Calculated properties

Compound  System  Method  Remark  Result
SiFI–NiSi(010) adsorption system (nickel/silicon surface termination, Miller indices in the b < a < c setting)  -  rev-vdW-DF2  some starts fell apart, so it may be short-lived  shortest adsorbate-surface Si-Si bond length 2.33 Å; minimum bond length from adsorbed-species iodine to surface nickel 2.67 Å; r(F–Si) within the adsorbate 1.61 Å; r(Si–I) within the adsorbate 2.57 Å
SiCl on Si-terminated tetragonal MoSi2(112) at an initial Si adatom coverage of 4.8 × 10¹⁴ cm⁻²  lateral cell area: 1.24 nm²  rev-vdW-DF2  -  shortest adsorbate-surface Si-Si bond length 2.27 Å; minimum bond length from adsorbed-species silicon to surface molybdenum 2.60 Å; r(Si–Cl) within the adsorbate 2.08 Å
cyclic CH(Si)CHCHCHCH adsorbed on Si-terminated CoSi2(111)  -  rev-vdW-DF2  -  shortest adsorbate-surface Si-Si bond length 2.46 Å; minimum bond length from adsorbed-species silicon to surface cobalt 2.49 Å; r(Si–C) within the adsorbate 1.96 Å; longest C–C bond in the adsorbed species 1.48 Å
SiBr2Cl adsorbed on Si-terminated C49-TiSi2(021) (axes a < c < b)  -  rev-vdW-DF2  some starts fell apart, so it may be short-lived  shortest adsorbate-surface Si-Si bond length 2.35 Å; r(Cl–Si) within the adsorbate 2.08 Å; r(Si–Br) within the adsorbate 2.24 Å
cyclo[C(CH3)(SiCl2)CHCHCHCH] adsorbed on Si-terminated ZrSi2(021) (axes c < a < b)  -  rev-vdW-DF2  -  shortest adsorbate-surface Si-Si bond length 2.31 Å; minimum bond length from adsorbed-species chlorine to surface zirconium 2.87 Å; minimum bond length from adsorbed-species carbon to surface silicon 1.97 Å; minimum bond length from adsorbed-species carbon to surface zirconium 2.84 Å; longest C–C bond in the adsorbed species 1.56 Å; r(C–Si) within the adsorbate 1.93 Å
SiFI adsorbed on Si-terminated NiSi2(111)  -  rev-vdW-DF2  some starts fell apart, so it may be short-lived  shortest adsorbate-surface Si-Si bond length 2.43 Å; r(F–Si) within the adsorbate 1.62 Å; r(Si–I) within the adsorbate 2.54 Å
SiBr2Cl adsorbed on Si-terminated t-WSi2(112)  -  rev-vdW-DF2  -  shortest adsorbate-surface Si-Si bond length 2.34 Å; r(Cl–Si) within the adsorbate 2.07 Å; r(Si–Br) within the adsorbate 2.25 Å